r2SCAN on HSE06 geometries gives Al-site Ti neighboring Al-site Hf in wurtzite aluminum nitride (q = 0, S = 1, approximate C1 symmetry) a spin population summed over all Al atoms of 0.18 electrons, a spin population summed over all Hf atoms of 0.28 electrons, a spin population summed over all N atoms of 0.35 electrons and a spin population summed over all Ti atoms of 1.19 electrons.
hybrid DFT (HSE06) predicts that Ga-site Li neighboring Ga-site Al in monoclinic gallium oxide (charge 0, spin 1, on the Ga site with 4 O at a mean 1.84 Å and the Ga site with 6 O at a mean 2.00 Å, about C1 symmetry) has a spin population summed over all Al atoms of -0.01 electrons, a spin population summed over all Ga atoms of -0.04 electrons, a spin population summed over all Li atoms of -0.01 electrons and a spin population summed over all O atoms of 2.05 electrons.
hybrid DFT (HSE06) predicts that Mg on Al's site next to Si on Al's site in α-Al2O3 (R-3c) (charge +1, spin 1/2, about C1 symmetry) has a spin population summed over all Al atoms of -0.02 electrons, a spin population summed over all Mg atoms of 0.00 electrons, a spin population summed over all O atoms of 1.02 electrons and a spin population summed over all Si atoms of 0.00 electrons.
PBEsol on HSE06 geometries gives Zr-site Ga neighboring Zr-site Al in monoclinic zirconia (No. 14) (-1 charge state, S = 1/2, symmetry close to C1) (remark: this charge is never the stable one) a spin population summed over all Al atoms of -0.01 electrons, a spin population summed over all Ga atoms of 0.00 electrons, a spin population summed over all O atoms of 1.02 electrons and a spin population summed over all Zr atoms of -0.01 electrons.
hybrid DFT (HSE06) gives Hf-site Si neighboring Hf-site Al in orthorhombic hafnium oxide (HfO2) (No. 29) (0 charge state, S = 1/2, symmetry close to C1) (remark: a lower, rearranged state exists; the electron may be partly the host's own) a spin population summed over all Al atoms of -0.01 electrons, a spin population summed over all Hf atoms of -0.01 electrons, a spin population summed over all O atoms of 1.03 electrons and a spin population summed over all Si atoms of 0.00 electrons.
PBEsol on HSE06 geometries gives a H interstitial defect neighboring Hf-site Al in ordered Hf0.5Zr0.5O2 (No. 7) (spin-1/2 center of approximate C1 symmetry in the -1 charge state, polar o-phase, Hf and Zr ordered on alternate (001) planes) (remark: this charge is never the stable one) a spin population summed over all Al atoms of 0.00 electrons, a spin population summed over all H atoms of 0.00 electrons, a spin population summed over all Hf atoms of 0.13 electrons, a spin population summed over all O atoms of 0.30 electrons and a spin population summed over all Zr atoms of 0.56 electrons.